Simulation summary

Within ωB97X-D3(BJ), the complex formed between HfI4 and SiH(OSiH3)3 in the gas phase before they react to yield HfHI3 and SiI(OSiH3)3 (singlet; second reactant: a molecular model of a hydride; surface modeled: silica) is found to have a Hf-I internuclear distance for the bond broken in going from reactants to products of 2.70 Å, a Mayer bond order for the hafnium–iodine bond that undergoes cleavage in the reaction of 1.10, a Si-H internuclear distance for the bond broken in going from reactants to products of 1.46 Å, a Mayer bond order for the silicon–hydrogen bond that undergoes cleavage in the reaction of 0.95, a hafnium–hydrogen distance for the bond that the reaction forms of 3.13 Å and a Mayer bond order (MBO) of the Hf–H bond created during the reaction of 0.04. the gas-phase reaction HfI4 + Si(NH2)(OSiH3)3 → Hf(NH2)I3 + SiI(OSiH3)3 (second reactant: a molecular model of an amino group on oxide; surface modeled: silicon oxynitride) was studied in ωB97X-D3(BJ), where its bond length r(Hf–I) (reactant 1, reacting bond) equals 2.64 Å, its Mayer bond index for the Hf-I bond that reacts in the first reactant equals 1.26, its Hirshfeld charge of Hf in the first reactant equals 0.39 e, its length of the reacting Si–N bond in the second reactant equals 1.70 Å, its MBO of the reacting Si–N bond in reactant 2 equals 1.31 and its Hirshfeld atomic charge of Si at the reaction center in reactant 2 equals 0.58 e.